{"formula": "amorphous InGaZnO₄ cooled from the melt at 3 K/ps", "case": "O atom (bonded to 2 Ga and 1 Zn; 3.04 Å from the defect) at an O vacancy holding one H (charge +1; as H on metal; the missing O was bonded to 1 Ga and 3 Zn; nearest metals Ga at 1.8 Å, Zn at 1.9 Å, Zn at 2.9 Å, Zn at 3.1 Å and Ga at 3.3 Å)", "xc": "LAK on r2SCAN geometries", "remark": "such values missed their lab check; a learned potential made the glass; includes a lasting rearrangement of the glass", "¹⁷O QCC (C_Q) [MHz]": 4.71}